compound	symmetry	functional	atomic volume [Å^3/atom]
Cl$_{7}$NbV$_{2}$	C2/m, No. 12	r²SCAN+U+rVV10	22.7